Computed values

PBEsol+DMFT run on La₃Ni₂S₆ (I4/mmm), -2.4% equibiaxial strain in (001) finished: largest lasting moment of a d shell in the paramagnet = 0.330 μB, largest instantaneous moment of a d shell = 1.023 μB, mass enhancement of the quasiparticles = 1.563
PET-OMat-S (machine-learned potential) run on Sb₆WO₁₂ (R3̄) finished: shear modulus (Hill average) = 10.36 GPa, Young's modulus (Hill average) = 24.64 GPa, elastic constant C11 = 19.34 GPa, elastic constant C12 = 5.22 GPa, elastic constant C13 = 3.88 GPa, elastic constant C33 = 71.03 GPa
DFT (r2SCAN) run on CoPtCu₅ (R3m), constrained to the CoPtNi₅ lattice finished: calculated band gap = 0.00 eV
r2SCAN+D3(BJ) run on Hf3TiSe5Te3 (P3m1), +2.4% uniaxial strain along [1-100], other dimensions held finished: density of states within about 0.4 eV of the Fermi level = 0.262 states/eV per atom, energy relative to the unstrained cell = 4.657 meV/atom, uniaxial stress, positive in tension = 2.346 GPa
DFT-PBEsol run on In₂Sc₃GaN₆ (Pm) finished: bulk modulus = 193 GPa
SevenNet-l3i5 (machine-learned potential) run on Y2CoPtGa4Al8 (I4/mmm) (remark: without LO-TO splitting) finished: highest zone-center phonon frequency = 358 cm-1
MEAM (force field) run on Pt₇Al (Fm3̄m), under 6 GPa pressure finished: volume = 14.5 Å³/atom
G0W0+BSE run on SbF₃ (Ama2) finished: median energy of the optical transitions = 7.412 eV
DFT-PBEsol run on CuCN2 (R-3m) finished: density of states within about 0.2 eV of the Fermi level = 0.488 states/eV per atom, mean Fermi velocity = 3.895 10⁵ m/s
DFT-PBEsol run on Ag5Co2S4Br (Imm2) finished: net magnetic moment = 0.00 μB/atom
EAM (force field) run on ZrTaAl (P6₃/mmc) finished: elastic constant C44 = 9.16 GPa, Poisson's ratio (Hill average) = 0.409, longitudinal speed of sound in a polycrystal = 4.125 km/s, transverse speed of sound in a polycrystal = 1.617 km/s, elastic Debye temperature = 200.6 K
RPA@PBEsol run on FePd (Pmma) (remark: doubtful: it includes the strain energy of another functional's geometry) finished: formation energy = -0.15 eV/atom
PBEsol+DMFT run on W2Ir3Co3 (P-6m2) finished: calculated band gap = 0.00 eV
DFT (r2SCAN) run on Pb₂SnSSe₂ (P3̄m1) finished: lattice constant a = 4.284 Å, lattice constant c = 10.50 Å, density = 7.197 g/cm³, mean distance to the nearest neighbour = 3.005 Å
r2SCAN+D3(BJ) run on ordered TiNBr₀.₅I₀.₅ (Pmm2) finished: shear modulus (Hill average) = 34.55 GPa, Young's modulus (Hill average) = 83.88 GPa, Poisson's ratio (Hill average) = 0.214
mBEEF run on Ta6MoW4Ru (Imm2) (remark: doubtful: it includes the strain energy of another functional's geometry) finished: formation energy = -0.20 eV/atom
PBEsol+SOC run on CaCu₂As₂ (P4/nmm) finished: calculated band gap = 0.00 eV
hybrid DFT (HSE06) run on ordered Mg₀.₅Cd₀.₅Se (Amm2), constrained to the MgCdTe₂ lattice finished: calculated band gap = 1.87 eV
SevenNet-0 (machine-learned potential) run on NiGeO₃ (R3̄) finished: volume = 10.0 Å³/atom
rSCAN run on ordered W₀.₅Mo₀.₅Se₀.₇₅Te₁.₂₅ (P3m1), -1.5% equibiaxial strain in (0001) (remark: doubtful) finished: hole mass (harmonic mean over directions) = 0.738 m_e
r2SCAN+rVV10 run on MgMn₂Cl₆ (C2/m) (remark: not the ground state) finished: net magnetic moment = 1.11 μB/atom
DFT (r2SCAN) run on LuCl₃ (P6₃/m) finished: volume = 26.4 Å³/atom
CHGNet 0.3.0 (machine-learned potential) run on hcp Ru (P63/mmc), +1.6% biaxial strain in the (0001) plane, other dimensions held (remark: without LO-TO splitting) finished: highest zone-center phonon frequency = 127 cm-1
DFT-PBEsol run on Mn₃Sn₂Se₂ (R3̄m), ferromagnetic finished: lattice constant a = 5.390 Å, lattice constant c = 14.08 Å, density = 7.877 g/cm³, mean distance to the nearest neighbour = 2.447 Å